{"compound": "BiInCdTe", "space_group": "No. 160", "method": "DFT-HSE06", "theoretical band gap [eV]": 0.00}
{"compound": "ZrGeO4", "space_group": "I41/a", "system": "at 10 GPa", "method": "DFT (LDA)", "theoretical band gap [eV]": 4.13}
{"compound": "SnRh3", "space_group": "No. 139", "method": "rSCAN", "volume [Å³/atom]": 15.1}
{"compound": "1T-Gd2CCl2", "space_group": "P-3m1", "method": "HISS", "largest spin moment on one atom [μB]": 7.010}
{"compound": "CrInCaF6", "space_group": "No. 149", "system": "same cell size and shape as CaInVF6", "method": "DFT (LDA)", "net magnetic moment [μB/atom]": 0.33}
{"compound": "CrReNi8", "space_group": "P4/m", "method": "MACE-MPA-0 (machine-learned potential)", "remark": "without LO-TO splitting", "highest zone-center phonon frequency [cm-1]": 255}
{"compound": "RhTlLi2O4", "space_group": "No. 10", "method": "DFT-PBEsol", "volume [Å³/atom]": 10.7}
{"compound": "ordered Mg0.5Hg0.5Se", "space_group": "No. 115", "system": "under biaxial strain of +2.4% in the (001) plane", "method": "DFT-r2SCAN", "strain normal to the (001) plane [%]": -3.736}
{"compound": "GaBAsSb", "space_group": "No. 9", "method": "HISS", "mean electron effective mass [m_e]": 0.25}
{"compound": "ZrZn2O4", "space_group": "No. 74", "method": "vdW-DF", "mean electron effective mass [m_e]": 0.33}
{"compound": "VZr2N3", "space_group": "No. 71", "method": "DFT-HSE06", "lowest optical phonon at the zone centre (negative if imaginary) [cm⁻¹]": 178.9}
{"compound": "MgPt6Zn", "space_group": "Fm-3m", "method": "rSCAN", "remark": "doubtful", "density of states within about 0.2 eV of the Fermi level [states/eV per atom]": 0.891}
{"compound": "ZnRh2Ti", "space_group": "No. 123", "method": "DFT-HSE06", "remark": "without LO-TO splitting", "highest zone-center phonon frequency [cm-1]": 305}
{"compound": "Cu2Sc2SeSTe2", "space_group": "C2", "method": "MACE-MPA-0+D3(BJ) (machine-learned potential)", "remark": "without LO-TO splitting", "highest zone-center phonon frequency [cm-1]": 330}
{"compound": "Zn2RuLa3", "space_group": "No. 123", "system": "under biaxial strain of -0.8% in the (001) plane", "method": "MACE-MPA-0 (machine-learned potential)", "lowest optical phonon at the zone centre (negative if imaginary) [cm⁻¹]": 27.07}
{"compound": "HfZr2TiO8", "space_group": "I-42m", "system": "-1% biaxial strain in the (001) plane", "method": "DFT-PBEsol", "energy relative to the unstrained cell [meV/atom]": 3.512, "mean in-plane stress, positive in tension [GPa]": -5.248}
{"compound": "AlNiRuTa", "space_group": "No. 216", "method": "DFT-r2SCAN", "volume [Å³/atom]": 14.0}
{"compound": "Hf2GeN", "space_group": "P63/mmc", "system": "+2.4% biaxial strain in the (0001) plane, other dimensions held", "method": "DFT-r2SCAN", "mean distance to the nearest neighbour [Å]": 2.422, "shortest distance from Hf to its first shell of neighbours [Å]": 2.284, "longest distance from Hf to its first shell of neighbours [Å]": 2.284}
{"compound": "ScK2RbCl6", "space_group": "No. 148", "method": "DFT-PBEsol", "theoretical smallest direct gap [eV]": 4.269}
{"compound": "ZnHg3CdTe5", "space_group": "No. 44", "system": "P = 2 GPa", "method": "DFT-r2SCAN", "lattice constant a [Å]": 4.514, "lattice constant b [Å]": 4.515, "lattice constant c [Å]": 31.94, "density [g/cm³]": 7.232, "mean distance to the nearest neighbour [Å]": 2.749, "mean distance from the Te site to its 4 nearest neighbours [Å]": 2.766}
{"compound": "Si5C", "space_group": "No. 187", "system": "-3% axial strain along [1-100] at fixed cross-section", "method": "PET-OMAD-S (machine-learned potential)", "lowest optical phonon at the zone centre (negative if imaginary) [cm⁻¹]": 58.09}
{"compound": "SnCdNaKS4", "space_group": "No. 82", "method": "DFT-PBEsol", "theoretical band gap [eV]": 1.91}
{"compound": "Ca2SrO3", "space_group": "No. 71", "method": "SevenNet-0 (machine-learned potential)", "volume [Å³/atom]": 16.2}
{"compound": "Au2VNb2", "space_group": "No. 139", "method": "DFT-r2SCAN", "lattice constant a [Å]": 3.309, "lattice constant c [Å]": 15.33, "density [g/cm³]": 12.48, "mean distance to the nearest neighbour [Å]": 2.779}